reaction Rh(MeCp)(chd)* → Rh(chd)* + (MeCp)* on Rh(111) precovered with 1.3 (MeCp) per nm², 1.57 nm² cell, chd: 1,3-cyclohexadiene by harmonic transition-state theory on optB88-vdW//rev-vdW-DF2 (remark: the same calculation in rev-vdW-DF2 missed its lab check on clean surfaces' barriers; any barrier to entering the layer is left out; the saddle is mainly another motion than the bond's breaking; may be too fast, as any rise to the separated fragments isn't counted) => log10 of the reactive sticking probability at 300 °C, assuming no blocking by the layer -0.8
the reaction SiH(CH3)3* → Si(CH3)3* + H* on Mo(110) precovered with 10.7 O per nm², 1.12 nm² cell by harmonic transition-state theory on r2SCAN+rVV10//rev-vdW-DF2 (remark: the same calculation in rev-vdW-DF2 missed its lab check on clean surfaces' barriers; the layer has a lower arrangement that the search missed; the barrier may be too high, as the path starts above the reactants' lowest state; the saddle has no imaginary mode on a rigid slab; any barrier to entering the layer is left out; may be too fast, as any rise to the separated fragments isn't counted) => log10 of the reactive sticking probability at 300 °C, assuming no blocking by the layer -1.4
Mo3Si(110) surface reaction MoF5* → MoF4* + F* (Si-terminated slab, 17.7 at./nm² of preadsorbed Si), surface cell area 1.35 nm² by harmonic transition-state theory on RPBE//rev-vdW-DF2 (remark: the barrier may be too high, as the path starts above the reactants' lowest state; the surface itself rearranges; the search may have missed a lower arrangement of the layer; the barrier may be too low, as DFT didn't follow the whole path) => log10 of the reaction probability per incident gas molecule at 300 °C -2.9
Al(CH3CH(CH2)CH3)3* → Al(CH3CH(CH2)CH3)2* + CH3CH(CH2)CH3* on Al/Ni-terminated NiAl(110) with 1.8 PF3 nm⁻² preadsorbed, surface cell area 1.64 nm² by harmonic transition-state theory on RPBE//rev-vdW-DF2 (remark: the saddle has no imaginary mode on a rigid slab; may be too fast, as any rise to the separated fragments isn't counted) => log10 of the reactive sticking probability at 300 °C, assuming no blocking by the layer -17.0
reaction Co(iPr-amd)2* → Co(CH3CH(CH3)NC(CH2)NCH(CH3)CH3)(iPr-amd)* + H* on Si-terminated CoSi2(111) precovered with 6.1 Co per nm², 1.49 nm² cell, iPr-amd: N,N'-diisopropylacetamidinate by harmonic transition-state theory on RPBE//rev-vdW-DF2 (remark: the program warned about an electronic state; may be too fast, as any rise to the separated fragments isn't counted; may be bound too weakly, as this method favours another spin) => log10 of the reaction probability per incident gas molecule at 300 °C -21.8
the reaction Ir(CH2CHCH2)(CO)3* → Ir(CH2CHCH)(CO)3* + H* on Ir(111) precovered with 7.4 O per nm², 1.61 nm² cell by harmonic transition-state theory on RPBE//rev-vdW-DF2 (remark: the barrier may be far too high, as the path may not begin at the reactant's lowest pose; may be too fast, as any rise to the separated fragments isn't counted) => log10 of the reactive sticking probability at 300 °C, assuming no blocking by the layer -19.0
reaction AlH3(N(CH3)3)* → AlH2(N(CH3)3)* + H* on Al-terminated Al3Ta(110) precovered with 8.6 CH3O per nm², surface cell area 1.4 nm² by harmonic transition-state theory on r2SCAN+rVV10//rev-vdW-DF2 (remark: the same calculation in rev-vdW-DF2 missed its lab check on clean surfaces' barriers; the layer has a lower arrangement that the search missed; the surface itself rearranges; the layer rearranges into a higher form than its reference, and a lower one may exist; any barrier to entering the layer is left out; only an estimate, as no saddle converged; may be too fast, as any rise to the separated fragments isn't counted) => log10 of the reactive sticking probability at 300 °C, assuming no blocking by the layer -7.3
Ru(dmbd)(CO)3* → Ru(CH3C(CH)C(CH2)CH3)(CO)3* + H* on Ru(0001) at 7.5 NH per nm² precoverage, 1.59 nm² cell, dmbd: 2,3-dimethylbutadiene by harmonic transition-state theory on r2SCAN+rVV10//rev-vdW-DF2 (remark: the same calculation in rev-vdW-DF2 missed its lab check on clean surfaces' barriers; the layer has a lower arrangement that the search missed; may be too fast, as any rise to the separated fragments isn't counted) => log10 of the reactive sticking probability at 300 °C, assuming no blocking by the layer 0.0
reaction RuCl4* → RuCl3* + Cl* on Ru/Si-terminated CsCl-type RuSi(110) precovered with 12.3 H per nm², surface cell area 0.97 nm² by harmonic transition-state theory on optB88-vdW//rev-vdW-DF2 (remark: the same calculation in rev-vdW-DF2 missed its lab check on clean surfaces' barriers; the saddle has no imaginary mode on a rigid slab; the layer rearranges into a higher form than its reference, and a lower one may exist; may be too fast, as any rise to the separated fragments isn't counted) => log10 of the reactive sticking probability at 300 °C, assuming no blocking by the layer 0.0
Al(CH3)2Cl* → Al(CH3)Cl* + CH3* step on a mixed Al/Sc-terminated Al3Sc(111) slab carrying 4.3 co-adsorbed N(CH3)2 per nm², surface cell area 1.16 nm² by harmonic transition-state theory on r2SCAN+rVV10//rev-vdW-DF2 (remark: the same calculation in rev-vdW-DF2 missed its lab check on clean surfaces' barriers; the saddle has no imaginary mode on a rigid slab; the layer rearranges into a higher form than its reference, and a lower one may exist; may be too fast, as any rise to the separated fragments isn't counted) => log10 of the reactive sticking probability at 300 °C, assuming no blocking by the layer -14.0
the reaction SiCl3OH* → SiCl3* + OH* on Si-terminated tetragonal WSi2(112) precovered with 12.9 O per nm², 1.24 nm² cell by harmonic transition-state theory on r2SCAN+rVV10//rev-vdW-DF2 (remark: the same calculation in rev-vdW-DF2 missed its lab check on clean surfaces' barriers; the surface itself rearranges; may include a further rebuilding of the surface; only an estimate, as no saddle converged) => log10 of the reactive sticking probability at 300 °C, assuming no blocking by the layer -11.6
the reaction Si2Cl6* → SiCl2SiCl3* + Cl* on Si-terminated C54-TiSi2(111) precovered with 8.8 Cl per nm², 1.36 nm² cell by harmonic transition-state theory on optB88-vdW//rev-vdW-DF2 (remark: the same calculation in rev-vdW-DF2 missed its lab check on clean surfaces' barriers; the layer has a lower arrangement that the search missed; the surface itself rearranges; counts from the reactant's rearranged layer; the search may have missed a lower arrangement of the layer; may include a further rebuilding of the surface; may be too fast, as any rise to the separated fragments isn't counted) => log10 of the reactive sticking probability at 300 °C, assuming no blocking by the layer -16.1